Calculated properties

TiS [P63/mmc] by PBEsol+DMFT → largest lasting moment of a d shell in the paramagnet 0.217 μB, largest instantaneous moment of a d shell 1.621 μB, mass enhancement of the quasiparticles 1.286